Simulation summary

CsRbMgCdP2 (Pmm2) was studied in rev-vdW-DF2 (remark: doubtful: it includes the strain energy of another functional's geometry), where its energy of mixing from CsRbMg2P2 and CsRbCd2P2 in the P4mm structure equals -6.690 meV/atom.